Compound; Case; Theory; Remark; Result
single oxygen vacancy with an added NH unit near the amorphous Al₂O₃/amorphous InGaZnO₄ heterointerface; 2.0 Å into the amorphous Al2O3 from interface 1; HISS; "one site in one model; not checked against measurements"; "Eb (positive if bound) relative to an isolated NH radical at fixed charge +1 4.03 eV; Eb (positive if bound) relative to an isolated NH radical at fixed charge 0 5.44 eV"
single oxygen vacancy with an added NH unit near the amorphous HfO₂/amorphous InGa₃Zn₂O₈ heterointerface; 0.7 Å into the amorphous InGa3Zn2O8 from interface 1; HISS; "one site in one model; includes a wider rearrangement of the stack; the passivant doesn't stay bonded at the defect; not checked against measurements"; Eb (positive if bound) relative to an isolated NH radical at fixed charge +1 3.64 eV
single oxygen vacancy with an added NH unit near the amorphous HfO₂/amorphous In₂O₃ heterointerface; 2.0 Å into the amorphous HfO2 from interface 1; HISS; "one site in one model; not checked against measurements"; Eb (positive if bound) relative to an isolated NH radical at fixed charge 0 5.32 eV
an O vacancy with added NH near the interface of amorphous SiO2 on amorphous InGaZnO4; 6.4 Å into the amorphous InGaZnO4 from interface 1; r²SCAN; "one site in one model; a nearby site is lower; a lower state of another sort isn't counted; a lower structure may be missing; the passivant doesn't stay bonded at the defect; includes a wider rearrangement of the stack; an unsure charge correction; not checked against measurements"; "Eb (positive if bound) relative to an isolated NH radical at fixed charge +2 2.69 eV; E_bind(NH) (relative to the isolated radical, Fermi energy at the VBM of amorphous InGaZnO₄, positive if exothermic) 4.26 eV; energy gained on binding a free NH radical with the Fermi energy at midgap in amorphous InGaZnO₄ 3.37 eV"
an O vacancy with added NH near the interface of amorphous Al2O3 on amorphous InGa3Zn2O8; 0.7 Å into the amorphous Al2O3 from interface 1; r²SCAN; "one site in one model; a lower structure may be missing; includes a wider rearrangement of the stack; not checked against measurements"; "Eb (positive if bound) relative to an isolated NH radical at fixed charge +2 2.05 eV; E_bind(NH) (relative to the isolated radical, Fermi energy at the VBM of amorphous InGa₃Zn₂O₈, positive if exothermic) 2.05 eV; energy gained on binding a free NH radical with the Fermi energy at midgap in amorphous InGa₃Zn₂O₈ 2.81 eV; NH binding energy in the n-type limit (εF at the CBM of amorphous InGa₃Zn₂O₈, isolated-radical reference, positive means bound) 4.51 eV"